DFT results

With PBE0-D3(BJ)//ωB97X-D3(BJ), we obtain for the gas-phase dissociation RuO2H2 → RuO2H + H (remark: not checked against measurements) a bond dissociation energy at 0 K of 2.89 eV.
With PBE0-D3(BJ)//ωB97X-D3(BJ), we obtain for the unimolecular decomposition of RuBr₄(g) to RuBr₃(g) and Br(g) (remark: not checked against measurements) a bond dissociation energy at 0 K of 2.06 eV.
With r2SCAN-D4//ωB97X-D3(BJ), we obtain for the gas-phase dissociation 1-C6H12 → CH3CH2CH2CHCHCH2 + H (parent molecule: 1-hexene) (remark: not checked against measurements) a bond dissociation energy at 0 K of 3.26 eV.
Calculations on the unimolecular decomposition of CH₂SH(g) to H₂CS(g) and H(g) (parent molecule: sulfanylmethyl radical) with r2SCAN-D4//ωB97X-D3(BJ) (remark: not checked against measurements) yield a bond dissociation energy at 0 K of 2.09 eV.
Calculations on the dissociation of gaseous MoO(OH) into MoO and OH with B2GP-PLYP-D3(BJ)//ωB97X-D3(BJ) (remark: not checked against measurements) yield a bond dissociation energy at 0 K of 5.03 eV.
Calculations on the gas-phase dissociation SiCl2(NMe3) → SiCl2 + NMe3 with PBE0-D3(BJ)//ωB97X-D3(BJ) (remark: not checked against measurements) yield a bond dissociation energy at 0 K of 1.21 eV.
Calculations on the gas-phase dissociation C5F12 → CF3CF2CF2CF2CF2 + F (parent molecule: perfluoropentane) with B2GP-PLYP-D3(BJ)//ωB97X-D3(BJ) (remark: not checked against measurements) yield a bond dissociation energy at 0 K of 5.17 eV.
Calculations on the gas-phase dissociation GeH3Me → GeH3 + CH3 with r2SCAN-D4//ωB97X-D3(BJ) (remark: not checked against measurements) yield a bond dissociation energy at 0 K of 3.06 eV.
With ωB97M-V//ωB97X-D3(BJ), we obtain for the dissociation of gaseous ZrF₃(OH) into ZrF₃ and OH (remark: not checked against measurements) a bond dissociation energy at 0 K of 5.53 eV.
Calculations on the gas-phase dissociation ZnHMe → ZnMe + H with PBE0-D3(BJ)//ωB97X-D3(BJ) (remark: not checked against measurements) yield a bond dissociation energy at 0 K of 3.23 eV.
Calculations on the gas-phase dissociation GeMe3(tBu) → GeMe3 + tBu with B2GP-PLYP-D3(BJ)//ωB97X-D3(BJ) (remark: not checked against measurements) yield a bond dissociation energy at 0 K of 3.11 eV.
Calculations on the gas-phase dissociation InMe(NMe2)2 → InMe(NMe2) + NMe2 with B2GP-PLYP-D3(BJ)//ωB97X-D3(BJ) (remark: not checked against measurements) yield a bond dissociation energy at 0 K of 2.50 eV.
With CCSD(T)//ωB97X-D3(BJ), we obtain for the gas-phase dissociation POCl3 → POCl2 + Cl (remark: not checked against measurements) a bond dissociation energy at 0 K of 3.67 eV.
Calculations on the gas-phase dissociation SiMe2(OEt)2 → SiMe(OEt)2 + CH3 with B2GP-PLYP-D3(BJ)//ωB97X-D3(BJ) (remark: not checked against measurements) yield a bond dissociation energy at 0 K of 3.97 eV.
Calculations on the gas-phase dissociation HfCp(OMe)3 → Hf(OMe)3 + Cp with B2GP-PLYP-D3(BJ)//ωB97X-D3(BJ) (remark: not checked against measurements) yield a bond dissociation energy at 0 K of 4.29 eV.
With B2GP-PLYP-D3(BJ)//ωB97X-D3(BJ), we obtain for the gas-phase dissociation HfCl3(StBu) → HfCl3 + StBu (remark: not checked against measurements) a bond dissociation energy at 0 K of 4.09 eV.
With B2GP-PLYP-D3(BJ)//ωB97X-D3(BJ), we obtain for the gas-phase dissociation B(CH2Ph)Cl2 → BCl2 + CH2Ph (remark: not checked against measurements; spin-contaminated) a bond dissociation energy at 0 K of 4.05 eV.
Calculations on the gas-phase dissociation IrMeF3 → IrF3 + CH3 with ωB97M-V//ωB97X-D3(BJ) (remark: not checked against measurements; a ground state's spin is unsure) yield a bond dissociation energy at 0 K of 2.09 eV.
With r2SCAN-D4//ωB97X-D3(BJ), we obtain for the gas-phase dissociation CoH(CO) → CoH + CO (remark: not checked against measurements) a bond dissociation energy at 0 K of 1.95 eV.
With r2SCAN-D4//ωB97X-D3(BJ), we obtain for the unimolecular decomposition of SiHF(g) to SiH(g) and F(g) (remark: not checked against measurements) a bond dissociation energy at 0 K of 6.05 eV.
Calculations on the gas-phase dissociation InCl3(NMe3) → InCl3 + NMe3 with B2GP-PLYP-D3(BJ)//ωB97X-D3(BJ) (remark: not checked against measurements) yield a bond dissociation energy at 0 K of 1.68 eV.
Calculations on the gas-phase dissociation Fe(OH)(Me-amd) → Fe(Me-amd) + OH (Me-amd: N,N'-dimethylacetamidinato) with PBE0-D3(BJ)//ωB97X-D3(BJ) (remark: not checked against measurements; a ground state's spin is unsure) yield a bond dissociation energy at 0 K of 4.59 eV.
Calculations on the dissociation of gaseous AlBr₃(C₂H₄) into AlBr₃ and C₂H₄ with B2GP-PLYP-D3(BJ)//ωB97X-D3(BJ) (remark: not checked against measurements) yield a bond dissociation energy at 0 K of 0.51 eV.
Calculations on the gas-phase dissociation RhCp(NCMe) → Rh(NCMe) + Cp (NCMe: acetonitrile) with PBE0-D3(BJ)//ωB97X-D3(BJ) (remark: not checked against measurements) yield a bond dissociation energy at 0 K of 3.04 eV.